Calculated properties

Compound, Symmetry, Theory, Result
Si3P2, P3m1, r²SCAN, "m*_DOS,e 2.18 m_e; minimum directional electron effective mass 0.29 m_e; electron effective mass in the heaviest direction 1.80 m_e; vertical energy gap from the conduction band edge to the next band up 0.21 eV; hole density-of-states effective mass 1.28 m_e; smallest principal effective mass of holes 0.21 m_e"
TaIrSn, F-43m, r2SCAN+rVV10, "m*_DOS,e 0.698 m_e; minimum directional electron effective mass 0.31 m_e; electron effective mass in the heaviest direction 0.315 m_e; vertical energy gap from the conduction band edge to the next band up 0.84 eV; hole density-of-states effective mass 3.282 m_e; smallest principal effective mass of holes 0.758 m_e"
LiSrN, P42/mmc, r2SCAN+rVV10, "m*_DOS,e 0.28 m_e; minimum directional electron effective mass 0.21 m_e; electron effective mass in the heaviest direction 0.33 m_e; vertical energy gap from the conduction band edge to the next band up 1.61 eV; hole density-of-states effective mass 1.84 m_e; smallest principal effective mass of holes 0.86 m_e"
GaTeCl, Pnnm, r²SCAN, "m*_DOS,e 1.428 m_e; minimum directional electron effective mass 0.20 m_e; electron effective mass in the heaviest direction 4.203 m_e; vertical energy gap from the conduction band edge to the next band up 0.12 eV; hole density-of-states effective mass 0.845 m_e; smallest principal effective mass of holes 0.207 m_e"
Ba3WO6, Fm-3m, r²SCAN, "m*_DOS,e 1.71 m_e; minimum directional electron effective mass 0.71 m_e; electron effective mass in the heaviest direction 0.71 m_e; vertical energy gap from the conduction band edge to the next band up 1.41 eV; hole density-of-states effective mass 12.90 m_e; smallest principal effective mass of holes 3.53 m_e"
CrOsAs4, P2/m, r²SCAN, "m*_DOS,e 2.39 m_e; minimum directional electron effective mass 0.67 m_e; electron effective mass in the heaviest direction 5.11 m_e; vertical energy gap from the conduction band edge to the next band up 0.18 eV; hole density-of-states effective mass 2.48 m_e; smallest principal effective mass of holes 0.82 m_e"
ilmenite-type NiMnO3, R-3, r2SCAN+rVV10, "m*_DOS,e 6.47 m_e; minimum directional electron effective mass 2.36 m_e; electron effective mass in the heaviest direction 3.54 m_e; vertical energy gap from the conduction band edge to the next band up 0.24 eV; hole density-of-states effective mass 15.25 m_e; smallest principal effective mass of holes 6.20 m_e"
Rb3VO4, I-42m, r²SCAN, "m*_DOS,e 0.84 m_e; minimum directional electron effective mass 0.82 m_e; electron effective mass in the heaviest direction 1.01 m_e; vertical energy gap from the conduction band edge to the next band up 0.44 eV; hole density-of-states effective mass 9.14 m_e; smallest principal effective mass of holes 2.83 m_e"
Sr3Sc2O5I2, I4/mmm, r2SCAN+rVV10, "m*_DOS,e 1.45 m_e; minimum directional electron effective mass 0.57 m_e; vertical energy gap from the conduction band edge to the next band up 0.25 eV; hole density-of-states effective mass 4.39 m_e; smallest principal effective mass of holes 0.81 m_e; splitting between the top two valence bands at the VBM 0.00 eV"
Sr3GeS4, Cm, r2SCAN+rVV10, "m*_DOS,e 0.90 m_e; minimum directional electron effective mass 0.23 m_e; electron effective mass in the heaviest direction 5.22 m_e; vertical energy gap from the conduction band edge to the next band up 0.82 eV; hole density-of-states effective mass 1.20 m_e; smallest principal effective mass of holes 0.42 m_e"
delafossite CuTaN2, R-3m, r2SCAN+rVV10, "m*_DOS,e 1.44 m_e; minimum directional electron effective mass 0.37 m_e; electron effective mass in the heaviest direction 0.47 m_e; vertical energy gap from the conduction band edge to the next band up 2.84 eV; hole density-of-states effective mass 0.63 m_e; smallest principal effective mass of holes 0.34 m_e"
InCrO3, Pnma, r2SCAN+U, "m*_DOS,e 0.35 m_e; smallest splitting between the lowest and next conduction bands near the conduction band minimum 0.96 eV; minimum directional electron effective mass 0.32 m_e; electron effective mass in the heaviest direction 0.41 m_e; vertical energy gap from the conduction band edge to the next band up 1.06 eV; hole density-of-states effective mass 3.89 m_e"
TlCuZrS3, Cmcm, r²SCAN, "m*_DOS,e 1.39 m_e; minimum directional electron effective mass 0.33 m_e; electron effective mass in the heaviest direction 5.03 m_e; vertical energy gap from the conduction band edge to the next band up 0.21 eV; hole density-of-states effective mass 1.78 m_e; smallest principal effective mass of holes 0.34 m_e"
VOBr2, Immm, r2SCAN+rVV10, "m*_DOS,e 1.46 m_e; minimum directional electron effective mass 0.37 m_e; electron effective mass in the heaviest direction 19.08 m_e; vertical energy gap from the conduction band edge to the next band up 0.14 eV; hole density-of-states effective mass 2.11 m_e; smallest principal effective mass of holes 1.21 m_e"
KAsO2, Pbcm, r²SCAN, "m*_DOS,e 3.63 m_e; minimum directional electron effective mass 1.70 m_e; electron effective mass in the heaviest direction 3.81 m_e; vertical energy gap from the conduction band edge to the next band up 0.49 eV; hole density-of-states effective mass 10.74 m_e; smallest principal effective mass of holes 6.60 m_e"
CdSb2S3Br2, P21/m, r2SCAN+D4, "m*_DOS,e 0.93 m_e; smallest splitting between the lowest and next conduction bands near the conduction band minimum 0.43 eV; minimum directional electron effective mass 0.31 m_e; electron effective mass in the heaviest direction 27.38 m_e; vertical energy gap from the conduction band edge to the next band up 0.57 eV; hole density-of-states effective mass 1.45 m_e"
MgMoTe2Br2, P3m1, r²SCAN, "m*_DOS,e 2.12 m_e; minimum directional electron effective mass 0.53 m_e; vertical energy gap from the conduction band edge to the next band up 1.23 eV; hole density-of-states effective mass 2.42 m_e; smallest principal effective mass of holes 0.71 m_e; effective hole mass m_h* along the direction of largest mass 29.88 m_e"
Sn6SiO8, F-43m, r2SCAN+rVV10, "m*_DOS,e 1.19 m_e; minimum directional electron effective mass 0.48 m_e; electron effective mass in the heaviest direction 0.48 m_e; vertical energy gap from the conduction band edge to the next band up 1.52 eV; hole density-of-states effective mass 6.47 m_e; smallest principal effective mass of holes 1.38 m_e"
Cd3Se2Br2, Pmc21, r2SCAN+D4, "m*_DOS,e 0.21 m_e; smallest splitting between the lowest and next conduction bands near the conduction band minimum 1.15 eV; minimum directional electron effective mass 0.18 m_e; electron effective mass in the heaviest direction 0.29 m_e; vertical energy gap from the conduction band edge to the next band up 1.33 eV; hole density-of-states effective mass 1.45 m_e"
Li4HfTiN4, P2/m, r²SCAN, "m*_DOS,e 1.17 m_e; minimum directional electron effective mass 0.64 m_e; electron effective mass in the heaviest direction 2.82 m_e; vertical energy gap from the conduction band edge to the next band up 0.28 eV; hole density-of-states effective mass 1.11 m_e; smallest principal effective mass of holes 0.36 m_e"
sillenite Bi12TiO20, -, r²SCAN, "m*_DOS,e 1.54 m_e; minimum directional electron effective mass 0.72 m_e; electron effective mass in the heaviest direction 0.72 m_e; vertical energy gap from the conduction band edge to the next band up 0.00 eV; hole density-of-states effective mass 2.80 m_e; smallest principal effective mass of holes 1.37 m_e"
AgCrSe2, R3m, r²SCAN, "m*_DOS,e 1.70 m_e; minimum directional electron effective mass 0.44 m_e; electron effective mass in the heaviest direction 0.86 m_e; vertical energy gap from the conduction band edge to the next band up 0.99 eV; hole density-of-states effective mass 1.44 m_e; smallest principal effective mass of holes 0.91 m_e"
Cu4TiTe4, P-43m, r2SCAN+rVV10, "m*_DOS,e 11.63 m_e; minimum directional electron effective mass 2.76 m_e; electron effective mass in the heaviest direction 2.76 m_e; vertical energy gap from the conduction band edge to the next band up 0.05 eV; hole density-of-states effective mass 3.78 m_e; smallest principal effective mass of holes 0.81 m_e"
Li4CuCl5, Cmmm, r2SCAN+rVV10, "m*_DOS,e 0.54 m_e; minimum directional electron effective mass 0.40 m_e; electron effective mass in the heaviest direction 1.09 m_e; vertical energy gap from the conduction band edge to the next band up 1.27 eV; hole density-of-states effective mass 2.56 m_e; smallest principal effective mass of holes 0.67 m_e"